Q: What does PBEsol give for Cd1 Pb2 Se4 Sn1 (R3m) (ε_[0001] = -0.8%, uniaxial)?
A: The strain energy per atom is 0.249 meV/atom and the uniaxial stress σ (positive in tension) is -0.377 GPa.

Q: What does PET-OMat-S (machine-learned potential) give for Al2 Mn1 V1 (F-43m) (ε_[110] = -1%, uniaxial)?
A: The strain energy per atom is 0.560 meV/atom and the uniaxial stress σ (positive in tension) is -1.391 GPa.